r2SCAN+U gives triclinic V$_4$O$_7$F$_5$ in P1, no. 1 an atomic volume of 12.1 Å³/atom.
r²SCAN predicts that tetragonal CrCo$_2$Ir in P4/mmm, no. 123 has an atomic volume of 12.3 Å³/atom.
r2SCAN+rVV10 predicts that trigonal KCuSnCl$_6$ in P-31c, no. 163 has an atomic volume of 26.9 Å³/atom.
r²SCAN predicts that hexagonal SrPt$_2$P in P6$_2$22, no. 180 has an atomic volume of 19.9 Å³/atom.